Compound  Space group  System  Functional  Electrons' deformation potential [eV]
Na₆LaBi₃  R-3m  temperature: 900, bands: hse06, carriers: electrons, doping: 19  strained cells' levels (r2SCAN, without spin-orbit coupling)  1.2
Pb₃Cd₂O₈  P6₃mc  temperature: 900, bands: hse06, carriers: electrons, doping: 19  strained cells' levels (r2SCAN, without spin-orbit coupling)  3.8
LaAsS  Pnma  temperature: 900, bands: hse06, carriers: electrons, doping: 19  strained cells' levels (r2SCAN, without spin-orbit coupling)  2.7
CuPt-type InGaP₂  -  -  strained cells' levels (r2SCAN, without spin-orbit coupling)  5.9
Cd₂Ge₂As₃P  C2  -  strained cells' levels (r2SCAN, without spin-orbit coupling)  7.4
Hf₃Co₂Cu₂Sb₄  P-4m2  temperature: 300, bands: hse06, carriers: electrons, doping: 19  strained cells' levels (r2SCAN, without spin-orbit coupling)  0.4
CuSbTeSe  Pnma  temperature: 600, bands: hse06, carriers: electrons, doping: 19  strained cells' levels (r2SCAN, without spin-orbit coupling)  4.2
Si₂Te₃ (disilicon tritelluride)  C2  temperature: 600, bands: hse06, carriers: electrons, doping: 19  strained cells' levels (r2SCAN, without spin-orbit coupling)  1.1
Te₇S  P3₂21  temperature: 600, bands: hse06, carriers: electrons, doping: 19  strained cells' levels (r2SCAN, without spin-orbit coupling)  2.2
BaZrTe₃  Pnma  temperature: 600, bands: hse06, carriers: electrons, doping: 19  strained cells' levels (r2SCAN, without spin-orbit coupling)  1.5
RbTlIn₂Se₄  I422  temperature: 600, bands: hse06, carriers: electrons, doping: 19  strained cells' levels (r2SCAN, without spin-orbit coupling)  1.7
CdTe2  Pbca  temperature: 600, bands: hse06, carriers: electrons, doping: 19  strained cells' levels (r2SCAN, without spin-orbit coupling)  1.9
NaLaZr₂N₄  R-3m  temperature: 300, bands: hse06, carriers: electrons, doping: 19  strained cells' levels (r2SCAN, without spin-orbit coupling)  5.8
ZnAu₂O₄  C2/m  temperature: 900, bands: hse06, carriers: electrons, doping: 19  strained cells' levels (r2SCAN, without spin-orbit coupling)  3.6
Ag₂AuSn₅P₆  Cm  -  strained cells' levels (r2SCAN, without spin-orbit coupling)  2.5
BaSnGeAs₂  P4₂mc  temperature: 300, bands: hse06, carriers: electrons, doping: 19  strained cells' levels (r2SCAN, without spin-orbit coupling)  1.0
Zn₂AuInSn₂Te₈  P-4  temperature: 600, bands: hse06, carriers: electrons, doping: 19  strained cells' levels (r2SCAN, without spin-orbit coupling)  1.3
MgHg₂CdSe₄  I-42m  -  strained cells' levels (r2SCAN, without spin-orbit coupling)  3.8
PbPtSe₃  R-3  -  strained cells' levels (r2SCAN, without spin-orbit coupling)  0.9
cubic aluminium antimonide  -  -  strained cells' levels (r2SCAN, without spin-orbit coupling)  2.3
CuSbTe₂ (copper antimony ditelluride)  Pnma  temperature: 600, bands: hse06, carriers: electrons, doping: 19  strained cells' levels (r2SCAN, without spin-orbit coupling)  2.1
Ag₂GaAlTe₄  I-42m  temperature: 600, bands: hse06, carriers: electrons, doping: 19  strained cells' levels (r2SCAN, without spin-orbit coupling)  5.0
PbHfSe₃  Pnma  temperature: 600, bands: hse06, carriers: electrons, doping: 19  strained cells' levels (r2SCAN, without spin-orbit coupling)  1.3
AgTe₄  C2  temperature: 600, bands: hse06, carriers: electrons, doping: 19  strained cells' levels (r2SCAN, without spin-orbit coupling)  2.3
stannite-type Cu₂ZnSiTe₄  -  temperature: 600, bands: hse06, carriers: electrons, doping: 19  strained cells' levels (r2SCAN, without spin-orbit coupling)  4.0
HgCd₃Sb₃As₂P₃  P1  -  strained cells' levels (r2SCAN, without spin-orbit coupling)  2.2
HgAs2  P-3m1  -  strained cells' levels (r2SCAN, without spin-orbit coupling)  2.5
ScSbSe₃  R3m  temperature: 600, bands: hse06, carriers: electrons, doping: 19  strained cells' levels (r2SCAN, without spin-orbit coupling)  2.2
BeGeSb₂  I-42d  -  strained cells' levels (r2SCAN, without spin-orbit coupling)  1.1
HgS (mercuric sulfide)  C2/c  temperature: 900, bands: hse06, carriers: electrons, doping: 19  strained cells' levels (r2SCAN, without spin-orbit coupling)  1.3
Mg₆As₃P  P-3m1  temperature: 900, bands: hse06, carriers: electrons, doping: 19  strained cells' levels (r2SCAN, without spin-orbit coupling)  2.3
AlGeO₂N  Cc  temperature: 300, bands: hse06, carriers: electrons, doping: 19  strained cells' levels (r2SCAN, without spin-orbit coupling)  6.8